At the DFT (PBEsol) level, an isolated sheet of HfZrS₄ (both in-plane lattice constants changed by +2%) (remark: doubtful) shows an effective mass of electrons of 0.52 m₀.
According to PET-OMAD-S (machine-learned potential), KCd₄P₃ [R3̄m] (-1.5% (0001) biaxial strain) has a lowest optical-branch frequency at the BZ center (negative for an imaginary mode) of 40.14 cm^-1.
According to DFT (PBE), Pb₂ZrTiO₆ (PZT 50/50) [Pmm2] (+1% (010) biaxial strain) has a lattice parameter along the a axis of 4.062 Å, a b lattice parameter of 7.917 Å, a lattice parameter c of 4.512 Å, a density ρ of 7.431 g/cc, a mean NN distance of 2.037 Å and a minimum distance from Pb to its nearest neighbors of 2.470 Å.
According to DFT (PBE), an isolated sheet of GeSe (germanium selenide) has a mean NN distance of 2.540 Å, a z_max − z_min of the atomic positions of 2.599 Å, a lattice parameter along the a axis of 3.976 Å, a b lattice parameter of 4.283 Å and a ⟨dNN⟩ (Se site, 3-fold coordination) of 2.620 Å.